DFT results

Q: What does hybrid DFT (HSE06) give for the H interstitial near the interfaces of a HfO2/SiO2/Si(110) gate stack (3.4 Å into the Si from interface 1, the upper (110) face of Si against SiO2, bonded to 2 Si at charge +1, bonded to 1 Si at charge -1) (remark: one site in one model; a metastable level; its depth differs with its charge; this method missed its lab check; includes rebonding)?
A: The unrelaxed charge transition level (-1 → 0, initial-state geometry) with respect to the valence band top of Si is 0.34 eV, the E_relax after vertical transition (-1 → 0) is 0.48 eV and the mass-weighted atomic displacement on charge capture or emission, ΔQ (0/-1) is 6.1 amu^½ Å.

Q: What does hybrid DFT (HSE06) give for interstitial Si near the interface of SiO2 on Si(001) (model 3) (0.2 Å into the amorphous SiO2 from interface 1, bonded to 2 O + 2 Si at charge +2, bonded to 1 O + 2 Si at charge 0) (remark: one site in one model; the defect moves or rebonds away from this site; its depth differs with its charge; this method missed its lab check; includes rebonding)?
A: The unrelaxed charge transition level (+1 → 0, initial-state geometry) with respect to the valence band top of Si is 0.74 eV, the E_relax after vertical transition (+1 → 0) is 0.61 eV, the unrelaxed charge transition level (0 → +1, initial-state geometry) with respect to the valence band top of Si is -0.14 eV, the E_relax after vertical transition (0 → +1) is 0.27 eV and the mass-weighted atomic displacement on charge capture or emission, ΔQ (+1/0) is 5.5 amu^½ Å.